The point defect Sc$_{\mathrm{Co}}$ in rhombohedral TlCoF$_6$ (R$\bar{3}$) (1 in 4) was studied in DFT-HSE06, where its net magnetic moment of the simulation cell (spin only) equals 12 μ_B and its largest atomic spin magnetic moment equals 3.314 μ_B. Within DFT-PBEsol, the point defect Ga$_{\mathrm{Te}}^{0}$ in triclinic MgGaAlSe$_3$Te (P1) (35-atom cell) is found to have a net magnetic moment of the simulation cell (spin only) of 1 μ_B and a largest atomic spin magnetic moment of 0.148 μ_B. A neutral P vacancy (site 2 of 3) in Ga6P3As2Sb (Pm) (24-atom cell) was studied in DFT-HSE06 (remark: doubtful), where its net magnetic moment of the simulation cell (spin only) equals 0.000 μ_B and its largest atomic spin magnetic moment equals 0.053 μ_B. N substituting for O (next to 1 Hf and 2 Zr) in HfZr2TiO8 (C2/m) (1 in 24) was studied in DFT-PBEsol (remark: doubtful: the cell isn't fully relaxed), where its net magnetic moment of the simulation cell (spin only) equals 1 μ_B and its largest atomic spin magnetic moment equals 0.576 μ_B. Within DFT-r2SCAN, Sn substituting for Al in a sheet of AlCl3 (1 in 8) is found to have a net magnetic moment of the simulation cell (spin only) of 1 μ_B and a largest atomic spin magnetic moment of 0.307 μ_B. Within DFT (LDA), the point defect Te$_{\mathrm{Cl}}$ in monoclinic Sb$_4$O$_5$Cl$_2$ (P2$_1$/c) (1 in 8) is found to have a net magnetic moment of the simulation cell (spin only) of 0.999 μ_B and a largest atomic spin magnetic moment of 0.235 μ_B. The point defect Ag$_{\mathrm{Sr}}$ in rhombohedral Sr$_3$ScRhO$_6$ (R$\bar{3}$c) (1 in 12) was studied in DFT-r2SCAN, where its net magnetic moment of the simulation cell (spin only) equals 1 μ_B and its largest atomic spin magnetic moment equals 0.146 μ_B. Within revTPSS, the point defect Sb$_{\mathrm{Mo}}$ in scheelite-type SrMoO$_4$ (1 in 4) is found to have a net magnetic moment of the simulation cell (spin only) of 1 μ_B and a largest atomic spin magnetic moment of 0.153 μ_B.